RPBE ΔSCF on r2SCAN+rVV10 geometries predicts that a surface W atom (bonded to H and 10 W, and to Cl of the adsorbate; level with the adsorbate-free surface's top heavy atom) beside reacted HfCp2Cl2 (split into C10H9ClHf (on W), H (on W) and Cl (on W)) on adsorbate-free W(110) (adsorbate coverage of 0.88 per nm²) (remark: its lab check passed, but had no case like this; other products may be lower) has a core-level W 4f7/2 binding energy (from the Fermi level, calibrated to one measured line) of 31.35 eV and a core-level W 4f7/2 binding-energy shift (relative to the substrate's own line) of -0.04 eV.